compound & space group & system & method & remark & result \\
\hline
Rh5NiCu4 & #156 & - & HSE & - & density of states N(E) averaged over approximately EF ± 0.2 eV 0.793 states/eV per atom \\
MgPd2Ga & #225 & - & LAK & - & density of states N(E) averaged over approximately EF ± 0.2 eV 0.386 states/eV per atom; avg. Fermi velocity vF 9.018 10⁵ m/s \\
TiNbSn2As2 & #99 & - & AM05 & - & density of states N(E) averaged over approximately EF ± 0.2 eV 0.333 states/eV per atom \\
RuPd2NiSi4 & #6 & - & WC & - & density of states N(E) averaged over approximately EF ± 0.2 eV 0.246 states/eV per atom \\
GaBi & #87 & at 1 gigapascals & GGA-PBEsol & doubtful & density of states N(E) averaged over approximately EF ± 0.2 eV 0.470 states/eV per atom \\
vacancy-ordered double perovskite Rb2MoBr6 & - & - & r²SCAN & - & density of states N(E) averaged over approximately EF ± 0.2 eV 0.627 states/eV per atom; spin polarization around the Fermi energy 100 %; maximum local spin moment 1.560 μ_B \\
L12-ordered Cu3Ag & - & - & SCAN & - & density of states N(E) averaged over approximately EF ± 0.2 eV 0.326 states/eV per atom; avg. Fermi velocity vF 9.261 10⁵ m/s \\
Ni5Cu & #187 & +1.5% biaxial (0001) strain at constant perpendicular cell length & GGA-PBEsol & - & density of states N(E) averaged over approximately EF ± 0.2 eV 1.774 states/eV per atom; spin polarization around the Fermi energy -78.83 %; maximum local spin moment 0.655 μ_B; magnetocrystalline anisotropy energy (MAE, easy axis positive) -0.012 meV atom⁻¹; Ku -0.177 MJ/m³; orbital part of the moment on the most strongly magnetic element 0.048 μ_B \\
Ba2Ni2Pd2Sb3 & #119 & - & vdW-DF2 & - & density of states N(E) averaged over approximately EF ± 0.2 eV 0.673 states/eV per atom \\
Ca2Au2Ga3Al & Cm & at 4 GPa & r²SCAN & - & density of states N(E) averaged over approximately EF ± 0.2 eV 0.276 states/eV per atom \\
In4NSb3 & I222 & at 2 GPa & r²SCAN & doubtful: it relaxed to a cell whose proportions differ from the given one's by over 8% & density of states N(E) averaged over approximately EF ± 0.2 eV 0.391 states/eV per atom \\
Nb6NiAu & #200 & - & GGA-PBEsol & - & density of states N(E) averaged over approximately EF ± 0.2 eV 1.291 states/eV per atom; Hill shear modulus 81.10 GPa; Hill-averaged Young's modulus 214.2 GPa; second-order elastic constant C11 372.0 GPa; second-order elastic constant C12 112.3 GPa; second-order elastic constant C44 58.62 GPa \\